| crystal | symmetry | method | V/N [Å³ per atom] |
|---|---|---|---|
| ScRh3O6 | Pc | r2SCAN | 10.3 |